Calculated properties

* SrGeN₂ (P2₁/c), Oᵢ⁰ center, 32-atom simulation cell: HSE06 maximum change in position of a host atom 0.313 angstrom
* PbGe2Br6 (R-3m), neutral Ge-on-Pb antisite, 36-atom cell: r2SCAN+rVV10 (remark: doubtful: the cells may differ in a second way, such as a distortion that only some of them made, so their differences needn't come from the stated change) maximum change in position of a host atom 0.234 angstrom
* Mn2Fe3Ga3 (Pmmm), neutral C interstitial, 32-atom cell: r2SCAN maximum change in position of a host atom 0.138 angstrom
* Al₇Ni₂Co₅ (C2/m), Ni_Al⁰ center (next to 6 Al, 6 Co and 2 Ni), 28-atom simulation cell: r2SCAN maximum change in position of a host atom 0.027 angstrom